Calculations on the (100) face of WFe₄Pt (#216) (outermost layer a half-occupied layer of Pt, subsurface 2 Fe) with DFT (r2SCAN) yield a local magnetic moment of the topmost Fe atoms of 3.00 Bohr magnetons and a local magnetic moment of the topmost W atoms of 0.96 Bohr magnetons.
Calculations on the (11-20) face of rhombohedral LaCrO₃ (outermost layer 2 O, subsurface O) with r2SCAN+U yield a local magnetic moment of the topmost Cr atoms of 2.27 Bohr magnetons.
Calculations on the (110) face of VAlAsO (#129) (outermost layer a half-occupied layer of AlAs, subsurface VO) with DFT (r2SCAN) yield a local magnetic moment of the topmost V atoms of 2.15 Bohr magnetons.
Calculations on the (102) face of Ca₂FeO₃Cl (#129) (outermost layer O, subsurface Fe, Ca, O and O) with r2SCAN+U yield a local magnetic moment of the topmost Fe atoms of 3.66 Bohr magnetons.
Calculations on the (100) surface of Mn2FeB2 (P4/mbm) (ending in half a plane of Fe over B) with DFT (r2SCAN) yield a local magnetic moment of the topmost Fe atoms of 2.75 Bohr magnetons.
With DFT (r2SCAN), we obtain for the (100) face of FeCo (#227) (outermost layer FeCo, subsurface FeCo) a local magnetic moment of the topmost Fe atoms of 3.15 Bohr magnetons and a local magnetic moment of the topmost Co atoms of 2.05 Bohr magnetons.
Calculations on the (001) face of WMoO₄ (#2) (outermost layer O, subsurface O and Mo) with DFT (r2SCAN) yield a local magnetic moment of the topmost Mo atoms of 1.13 Bohr magnetons.
With r2SCAN+U, we obtain for the (31-1) surface of Ca2Mn3O8 (C2/m) (ending in 2 O over Mn) a local magnetic moment of the topmost Mn atoms of 2.50 Bohr magnetons.
With DFT (r2SCAN), we obtain for the (001) face of ScTi₂ (#63) (outermost layer ScTi₂, subsurface ScTi₂) a local magnetic moment of the topmost Ti atoms of 0.98 Bohr magnetons.
Calculations on the (10-10) face of GaVO₃ (#194) (outermost layer GaO₂, subsurface V₂O₂) with r2SCAN+U yield a local magnetic moment of the topmost V atoms of 1.59 Bohr magnetons.
Calculations on the (010) face of NiVO₃ (#2) (outermost layer O, subsurface Ni) with r2SCAN+U yield a local magnetic moment of the topmost Ni atoms of 1.57 Bohr magnetons and a local magnetic moment of the topmost V atoms of 0.65 Bohr magnetons.
Calculations on the (10-11) face of Ag₆MnF₁₂ (#148) (outermost layer F, subsurface Ag, F and Ag) with DFT (r2SCAN) yield a local magnetic moment of the topmost Mn atoms of 2.47 Bohr magnetons.
Calculations on the (110) face of EuSn (#63) (outermost layer Eu, subsurface Sn) with DFT (r2SCAN) yield a local magnetic moment of the topmost Eu atoms of 6.99 Bohr magnetons.
Calculations on the (10-10) face of Ca₃Fe₃SbSi₂O₁₄ (#150) (outermost layer O, subsurface Ca) with r2SCAN+U yield a local magnetic moment of the topmost Fe atoms of 3.70 Bohr magnetons.
With DFT (r2SCAN), we obtain for the (110) surface of RhH (Fm-3m) (ending in RhH over RhH) a local magnetic moment of the topmost Rh atoms of 0.57 Bohr magnetons.
Calculations on the (11-1) surface of SrCoGe2O6 (C2/c) (ending in SrO over O) with r2SCAN+U yield a local magnetic moment of the topmost Co atoms of 2.54 Bohr magnetons.